Computed values

crystal, symmetry, case, functional, result
ScGeSbSe4, R3m, -, rVV10, shear modulus (Hill average) 22.82 GPa; Young's modulus (Hill average) 57.27 GPa; elastic constant C11 84.42 GPa; elastic constant C12 27.79 GPa; elastic constant C13 23.53 GPa
Na2MnSnI6, R3, -, hybrid DFT (HSE06), density 4.310 g/cm³; mean distance to the nearest neighbour 3.007 Å; lattice constant a 7.869 Å; lattice constant c 21.14 Å; mean distance from the I site to its 4 nearest neighbours 3.148 Å
Ru2NiPdP2, P-4m2, -, hybrid DFT (HSE06), highest zone-centre vibration of the computed cell 460.6 cm⁻¹; energy of mixing from RuPdP and RuNiP in the F-43m structure 18.90 meV/atom
PdAu2Zn2, R-3m, -1% biaxial strain in the (0001) plane, hybrid DFT (HSE06), volume 15.5 Å³/atom